Simulation summary

HSE06 gives Ga2 In1 N3 (space group Cmc21) a calculated min. direct gap of 2.19 eV, a calculated energy gap including spin-orbit interaction of 2.19 eV, a density of 6.52 g/cm^3 and a formation energy with respect to competing phases of 38 meV per atom.

HSE06 gives O7 Sn1 V2 (space group Pa-3) a magnetization M of 0.0 μ_B/atom.